r²SCAN predicts that RhSn₂ (space group I4/mcm) has a compression modulus of 123 GPa. r²SCAN gives Ag₅Zn₃ (space group P4/mmm) an unscreened Drude plasma frequency ħω_p of 8.92 eV, a lowest bare plasma energy over all polarisations of 8.66 eV, a plasmonic figure of merit −ε′/ε″ at 633 nm of 6.4, an absorptance averaged over the solar spectrum in the opaque limit of 13 %, a T_vis of a 10 nm film of 49 % and an energy width ΔE of the hyperbolic window of 0.00 eV. r²SCAN predicts that Y₂CuB₄O₁₀ (space group P2₁/c) has an elastic stiffness C11 of 338 GPa, an elastic stiffness C12 of 114 GPa, an elastic stiffness C13 of 120 GPa, an elastic stiffness C22 of 333 GPa, an elastic stiffness C23 of 128 GPa and an elastic stiffness C33 of 427 GPa. r2SCAN+rVV10 gives Ca₆Te₅ (space group C2/m) a K/G of 1.52, a longitudinal sound velocity of 4.13 km/s, a S-wave velocity VS of 2.45 km/s, a Debye-averaged speed of sound of 2.71 km/s, a Debye temp. of 250 K and a κ_min of 0.48 W/(m·K). r2SCAN+rVV10 gives HfVTe₄ (space group P2/m) a rigidity modulus of 19.6 GPa, a Young's modulus E of 49.0 GPa, a Poisson's ratio (μ) of 0.25, a D_calc of 7.27 g/cm³, a hydrostatic bulk modulus of 30.4 GPa and an elastic anisotropy index Aᵁ of 1.1. r²SCAN predicts that Pt12AuIn3 (space group P4/mmm) has a real part of the dielectric function at 633 nm of -10 and an absorptive part ε2 of the complex permittivity for 633 nm light of 29. r2SCAN+rVV10 predicts that BiSb3Te3 (space group R-3m) (remark: metallic, and in good metals electrons carry most of the heat) has a K/G of 1.56, a longitudinal sound velocity of 3.01 km/s, a S-wave velocity VS of 1.77 km/s, a Debye-averaged speed of sound of 1.96 km/s, a Debye temp. of 182 K and a κ_min of 0.36 W/(m·K). HSE predicts that CrV3O8 (space group Cm) has a max abs(m) in Cr atomic spheres of 2.36 μB, a max abs(m) in V atomic spheres of 0.73 μB and a max abs(m) in O atomic spheres of 0.10 μB.